Calculated properties

When Co3N (space group P6322) is calculated with DFT-HSE06, the largest atomic spin magnetic moment is 1.424 Bohr magnetons.